DFT results

LaFCl₂ (space group P6₃/mmc, No. 194), -0.8% biaxial strain in the (0001) plane by r2SCAN+D3(BJ) → elastic strain energy 1.748 meV atom⁻¹, direction-averaged in-plane stress σip (positive for tension) -1.333 GPa
Pd₃Ag₂Sn (space group Cmmm, No. 65) by DFT-HSE06 (remark: doubtful: it includes the strain energy of another functional's geometry) → formation energy -0.4 eV atom⁻¹
Mg2HfZrRh2Ga2 (space group P-4m2), P-4m2 order with 67% unlike pairs by DFT-HSE06 → density of states N(E) averaged over approximately EF ± 0.4 eV 0.408 states/eV per atom
RhPdBi (space group P4/nmm, No. 129) by DFT-HSE06 → formation energy -0.4 eV atom⁻¹